HSE06 on r2SCAN geometries gives an O atom (bonded to 1 Ga and 2 Zn; 3.46 Å from the defect) at an O vacancy (charge +2; the missing O was bonded to 3 In and 1 Zn; nearest metals In at 1.8 Å, Zn at 2.2 Å, In at 2.4 Å, In at 2.6 Å and Zn at 3.3 Å) in a-InGaZnO4 (cooling rate 270 K/ps) (remark: such values missed their lab check; a learned potential made the glass; includes a lasting rearrangement of the glass) a nuclear quadrupole coupling constant C_Q of ¹⁷O of 5.13 MHz.